In4(P2S6)3 (space group P21/c), temperature: 900, bands: hse06, doping: 19 / Boltzmann transport with scattering in proportion to the density of states (r2SCAN's bands fitted to HSE06's, with spin-orbit coupling) / thermoelectric power for 10¹⁹ electrons/cm³ at 900 K in the DOS scattering model -289 μV K⁻¹ / thermoelectric power for 10¹⁹ holes/cm³ at 900 K in the DOS scattering model 456 μV K⁻¹
ScMn2B4 (space group Immm) / r2SCAN / cell volume per atom 9.2 Å³ per atom
Ca3Al3N5 (space group P-1) / r2SCAN / high-frequency dielectric constant ε∞ (r2SCAN) 4.80
HgSnS3 (space group Cmc21) / HSE06+D3 / net spin moment 0.00 μB per atom
ScPtAl (11-24) (space group P63/mmc) / r2SCAN / work function 3.83 eV
LaScZn4 (space group P6/mmm) / linear response in r2SCAN / EPC constant λ calculated with r2SCAN 0.52
ZnBeSe2 (space group I-42d) / r2SCAN+rVV10 / rigidity modulus 41 GPa / tensile modulus 105 GPa
L21 Co2MnSn / r2SCAN / D_calc 9.19 g/cm^3 / signed distance to the hull of all other phases (positive above) -19 meV atom⁻¹ / E_coh 4.12 eV per atom / total DOS at the Fermi energy 0.38 per eV per atom
SrPt3O6 (space group Cmmm), temperature: 300 / HSE06 / component of the lattice thermal conductivity tensor along c at room temperature (DFT-HSE06, BTE) 58.59 W m⁻¹ K⁻¹
Zr3GaO (space group Cmcm) / anisotropic Eliashberg theory in r2SCAN / anisotropic Eliashberg Tc (r2SCAN) 1.0 K
NdBiAl2O6 (space group Imm2) / r2SCAN+rVV10 / formation energy from the elements -3.00 eV per atom
Cu2ZnSiSe2S2 (101) (space group C2) / r2SCAN+rVV10 / surface energy 0.65 J/m2